First-principles data

Task: estimate the HSE06 hybrid DFT result for Ra₂La₂O₅ in Cmce.
Answer: formation energy per atom -2.92 eV/atom